Simulation summary

| Formula | Space group | System | Method | Remark | Result |
|---|---|---|---|---|---|
| clean (10-10)-oriented AlN surface | - | Ge atom (in GeH3; bonded to 3 H, and to N of the surface) of reacted GeH4 (split into GeH3 (on N) and H (on Al)), adsorption density 1.08 nm⁻² | r2SCAN on r2SCAN+rVV10 geometries | other products may be lower | ground-state q_Bader(Ge) 1.51 e; final-state Bader charge of Ge, including the core-hole charge 1.54 e; adsorbate's uptake of Bader electrons in response to core ionisation (overstates the charge transfer) 0.41 |
| 3R-MoS2 | R3m | I(S), 3a site, CN = 3 (Mo), d_avg = 2.40 Å | r2SCAN+rVV10 with HSE06 band edges | this method missed its lab check | E(+1/0) - E_VBM 1.02 eV; E_CBM - E(+1/0) 0.41 eV |